First-principles data

I$\bar{4}$2d CuGaTe$_{2}$(110) contacted by Im$\bar{3}$m K(110) / r2SCAN+rVV10 with HSE06 band edges (remark: this method failed a lab check: a barrier's change between two metals on one substrate) / electron barrier 0.991 eV / hole barrier 0.209 eV
Pb(001) on top of AlF$_{3}$(11$\bar{2}$0) / r2SCAN+rVV10 with HSE06 band edges / electron barrier 0.892 eV
P4/ncc Sr$_{3}$SiO$_{5}$(101) contacted by P6/mmm YbSi$_{2}$(11$\bar{2}$0) / r2SCAN+rVV10 with HSE06 band edges (remark: this method failed a lab check: a barrier's change between two metals on one substrate) / electron barrier 2.22 eV / hole barrier 3.40 eV
P$\bar{3}$m1 La$_{2}$O$_{2}$S(0001) contacted by Fm$\bar{3}$m Pd(111), coincidence cell 2 / r2SCAN+rVV10 with HSE06 band edges (remark: this method failed a lab check: a barrier's change between two metals on one substrate) / electron barrier 2.19 eV / hole barrier 1.89 eV
P63/mmc AuSn(10-10) on Ibam SiSe2(110) / r2SCAN+rVV10 with HSE06 band edges (remark: this method failed a lab check: a barrier's change between two metals on one substrate) / electron barrier 0.510 eV / hole barrier 2.15 eV
Pt(111) on top of corundum-type Ga$_{2}$O$_{3}$(0001) / r2SCAN+rVV10 with HSE06 band edges / electron barrier 2.70 eV; vs experiment: Pt on Ga2O3 (β): Schottky barrier for electrons 1.58 eV (single crystal, (010) face, 300 K, internal photoemission)
Fd-3m TiW(111) [bcc (111)] on C2/c CaGa4O7(20-1) / r2SCAN+rVV10 with HSE06 band edges (remark: this method failed a lab check: a barrier's change between two metals on one substrate) / electron barrier 0.212 eV / hole barrier 4.27 eV
P$\bar{3}$m1 SrMg$_{2}$As$_{2}$(0001) contacted by P6/mmm ThIr$_{5}$(10$\bar{1}$0), coincidence cell 2 / r2SCAN+rVV10 with HSE06 band edges (remark: this method failed a lab check: a barrier's change between two metals on one substrate) / electron barrier 0.876 eV / hole barrier 0.982 eV
C2/c Bi$_{2}$Ti$_{4}$O$_{11}$(20$\bar{1}$) contacted by Fm$\bar{3}$m Al(111), coincidence cell 3 / r2SCAN+rVV10 with HSE06 band edges (remark: this method failed a lab check: a barrier's change between two metals on one substrate) / electron barrier 0.796 eV / hole barrier 2.76 eV
Pnma PdGe(011) on C2/m As2Te3(001) / r2SCAN+rVV10 with HSE06 band edges (remark: this method failed a lab check: a barrier's change between two metals on one substrate) / electron barrier 0.129 eV / hole barrier 0.536 eV
Fm-3m ThN(111) on 6H SiC(0001)B / r2SCAN+rVV10 with HSE06 band edges (remark: this method failed a lab check: a barrier's change between two metals on one substrate) / electron barrier 0.765 eV / hole barrier 2.15 eV
hexagonal Ti₂AlC(0001) on top of cubic Cs₂PtCl₆(111) / r2SCAN+rVV10 with HSE06 band edges (remark: this method failed a lab check: a barrier's change between two metals on one substrate) / electron barrier 0.972 eV / hole barrier 2.18 eV
I4/mcm Nb5Si3(110) on Pnma YAlO3(100) / r2SCAN+rVV10 with HSE06 band edges (remark: this method failed a lab check: a barrier's change between two metals on one substrate) / electron barrier 2.62 eV / hole barrier 4.74 eV
VSe$_{2}$–SnSe monolayer interface / r2SCAN+rVV10 with HSE06 band edges (remark: this method failed a lab check: a barrier's change between two contacts, against spectra) / electron barrier 1.42 eV / hole barrier 0.121 eV
P63/mmc V2AlC(0001) on P21/m TiS3(001) / r2SCAN+rVV10 with HSE06 band edges (remark: this method failed a lab check: a barrier's change between two metals on one substrate) / electron barrier 0.0576 eV / hole barrier 1.03 eV
P4$_{2}$/mnm RuIn$_{3}$(100) contacted by Im$\bar{3}$m Ta(100) / r2SCAN+rVV10 with HSE06 band edges (remark: this method failed a lab check: a barrier's change between two metals on one substrate) / electron barrier 0.244 eV / hole barrier 0.315 eV
Ag(111) on top of YAlO$_{3}$(001) / r2SCAN+rVV10 with HSE06 band edges / electron barrier 3.51 eV
Rh2Si on InAs(001) / r2SCAN with HSE06 band edges (remark: this method failed a lab check: a barrier's change between two contacts on one III–V crystal; this method failed a lab check: a barrier's change between two nitrides or other such compounds on Si or Ge) / electron barrier -0.265 eV / hole barrier 0.514 eV
P$\bar{3}$m1 BaMg$_{2}$P$_{2}$(0001) contacted by Fm$\bar{3}$m Ag(111) / r2SCAN+rVV10 with HSE06 band edges (remark: this method failed a lab check: a barrier's change between two metals on one substrate) / electron barrier 0.503 eV / hole barrier 1.25 eV
Fm-3m Ni(111) on R-3c Ga2O3(0001) / r2SCAN+rVV10 with HSE06 band edges (remark: this method failed a lab check: a barrier's change between two metals on one substrate) / electron barrier 1.62 eV / hole barrier 3.01 eV; vs experiment: Ni on Ga2O3: Schottky barrier for electrons 1.13 eV (film, XPS)
R3m GeTe(11$\bar{2}$0) contacted by P2$_{1}$/m Pt$_{6}$Si$_{5}$(001) / r2SCAN+rVV10 with HSE06 band edges (remark: this method failed a lab check: a barrier's change between two metals on one substrate) / electron barrier 0.738 eV
V3Ge on Si(111) / r2SCAN with HSE06 band edges / electron barrier 0.451 eV / hole barrier 0.668 eV
C2/m Y$_{2}$Si$_{2}$O$_{7}$(110) contacted by P6$_{3}$/mmc VP(10$\bar{1}$0) / r2SCAN+rVV10 with HSE06 band edges (remark: this method failed a lab check: a barrier's change between two metals on one substrate) / electron barrier 2.34 eV / hole barrier 4.28 eV
I4/mmm La$_{2}$O$_{2}$Te(101) contacted by I4/mmm MoSi$_{2}$(101) / r2SCAN+rVV10 with HSE06 band edges (remark: this method failed a lab check: a barrier's change between two metals on one substrate) / electron barrier 2.67 eV / hole barrier -0.0493 eV
P$\bar{3}$m1 HfSe$_{2}$(0001) contacted by Fm$\bar{3}$m Cu(111) / r2SCAN+rVV10 with HSE06 band edges (remark: this method failed a lab check: a barrier's change between two metals on one substrate) / electron barrier 0.154 eV / hole barrier 0.845 eV
R$\bar{3}$ ZnSnF$_{6}$(01$\bar{1}$2) contacted by Fm$\bar{3}$m Pd(111) / r2SCAN+rVV10 with HSE06 band edges (remark: this method failed a lab check: a barrier's change between two metals on one substrate) / electron barrier 0.359 eV / hole barrier 5.97 eV
P-3m1 Ta2C(10-10) on Pm-3m CsHgF3(100) / r2SCAN+rVV10 with HSE06 band edges (remark: this method failed a lab check: a barrier's change between two metals on one substrate) / electron barrier -0.241 eV / hole barrier 2.57 eV
F$\bar{4}$3m CdSe(110) contacted by C2/m TaSb$_{2}$(20$\bar{1}$) / r2SCAN+rVV10 with HSE06 band edges (remark: this method failed a lab check: a barrier's change between two metals on one substrate) / electron barrier 0.0576 eV / hole barrier 1.33 eV
Al$_{3}$Sc(111) on top of β-gallia-type Al$_{2}$O$_{3}$(100) / r2SCAN+rVV10 with HSE06 band edges / electron barrier 2.69 eV
Sm/GaP(110) Schottky contact / r2SCAN with HSE06 band edges (remark: this method failed a lab check: a barrier's change between two contacts on one III–V crystal; this method failed a lab check: a barrier's change between two nitrides or other such compounds on Si or Ge; 4f levels left out) / electron barrier 1.04 eV / hole barrier 1.19 eV
Pnma YScO$_{3}$(001) contacted by P6$_{3}$/mmc Hf$_{3}$Al$_{3}$C$_{5}$(0001) / r2SCAN+rVV10 with HSE06 band edges (remark: this method failed a lab check: a barrier's change between two metals on one substrate) / electron barrier 2.15 eV / hole barrier 4.15 eV
I4$_{1}$/a CaMoO$_{4}$(112) contacted by P6$_{3}$/mmc La(0001) / r2SCAN+rVV10 with HSE06 band edges (remark: this method failed a lab check: a barrier's change between two metals on one substrate) / electron barrier 0.432 eV / hole barrier 4.39 eV